## copper selenide CuSe₂, slab cut parallel to the (101̄0) plane, thickness ~10 Å, Te replacing the outermost Se atoms
HSE06 results
density of states within about 0.2 eV of the Fermi level: 0.412 states/eV per atom

## CaHfNi2 [P4/mmm], (110) surface, 4.5 Å film
r2SCAN results
mean distance to the nearest neighbour: 2.532 Å
distance between the film's outermost nuclei: 2.708 Å
shortest distance between two atoms: 2.377 Å

## In3Ga2Al2As7 [I-4m2], neutral Al vacancy, 28-atom cell
PBEsol results
mean outward shift of the defect site's first shell of neighbours: -0.282 Å
largest shift of a host atom: 0.372 Å

## Y2PdGa7 [P-4m2], neutral Ga vacancy (site 5 of 5), 30-atom cell
HSEsol results
density of states within about 0.4 eV of the Fermi level: 0.272 states/eV per atom

## ordered Bi₂Te₀.₅Se₁.₅S [Cm]
PET-MAD-S 1.6+D3(BJ) (machine-learned potential) results
bulk modulus: 35 GPa

## intermetallic In₃La₂YGa₃ [Amm2]
PBEsol results
volume: 24.0 Å³ per atom

## ReSeTe, neutral V_Se (site 1 of 2) in a sheet, 36-atom supercell, referenced to the pure elements
HSE06 results
formation energy: 3.68 eV

## ordered Mg₀.₅Cd₀.₂₅Zn₀.₂₅Se [I4̄2m], S_Se, 1/16 substitution
DD-r²SCANH results
calculated widest gap near the Fermi level: 3.350 eV
calculated gap between filled and empty levels: 3.350 eV

## cadmium zinc telluride CdZn₂Te₃ [Cmc2₁], (100) face, 19.7 Å thick film
HSEsol results
calculated band gap: 2.19 eV

## Cu₂HgSeSiTe₃ [Cm]
HSE06 results
calculated widest gap near the Fermi level: 0.782 eV
calculated gap between filled and empty levels: 0.782 eV

## scandium iridium telluride Sc₆IrTe₂ [P31m], P_Te, 1/12 substitution
r2SCAN results
lattice constant a: 7.703 Å
lattice constant c: 3.852 Å
mean distance from the doped site to its 9 nearest neighbours: 2.900 Å
change in volume per atom: -0.604 %

## Y6MgZn3Ga2 [Cm]
PBEsol results
calculated band gap: 0.00 eV

## Mg3AgIn12 [P4/mmm], neutral Mg vacancy (site 1 of 2), 32-atom cell
r2SCAN results
mean outward shift of the defect site's first shell of neighbours: -0.052 Å
largest shift of a host atom: 0.105 Å

## intermetallic Ru₅Pt₄ (110) surface [I4/mmm], 11.5 Å thick film
PBEsol results
surface energy: 2.51 J/m²

## rubidium copper fluoride RbCuF₃ [I4/mcm]
SevenNet-l3i5 (machine-learned potential) results
bulk modulus: 30 GPa

## SnGe5S4Se8, sheet
WC results
electron affinity: 5.53 eV

## intermetallic V₃Fe₃Al₂ [R3m], neutral v_Fe (site 3 of 3), 32-atom supercell, referenced to the pure elements
PET-OMat-S (machine-learned potential) results
formation energy: 2.57 eV

## Ag₂BaSSiTe₃ [Cm], Sb_Si, 1/4 substitution
HSE06 results
calculated widest gap near the Fermi level: 0.580 eV
calculated gap between filled and empty levels: 0.000 eV

## SrCoAsO6 [P312], (11-20) surface, 4.9 Å film
HSE06 results
mean distance to the nearest neighbour: 1.784 Å
distance between the film's outermost nuclei: 4.543 Å
shortest distance between two atoms: 1.614 Å

## intermetallic Pd₂AgZn₆ (101̄0) surface [P6̄2m], 6.4 Å thick film
r²SCAN+SOC results
density of states within about 0.2 eV of the Fermi level: 0.384 states/eV per atom

## intermetallic BaCaZn [P4/mmm], Sr_Ba, 12.5% Sr doping
r²SCAN+D3(BJ) results
density of states within about 0.4 eV of the Fermi level: 0.842 states/eV per atom

## Al₃As₂P [Cmc2₁]
HSE06 results
calculated band gap: 2.49 eV

## cubic double perovskite Ba₂MoO₆Y (110) surface, 11.8 Å thick film
HSE06 results
remark: doubtful: it includes the strain energy of another functional's geometry
surface energy: 1.16 J/m²

## Rb2CdSnCl6 [R-3]
TASK results
hole mass (harmonic mean over directions): 0.790 m_e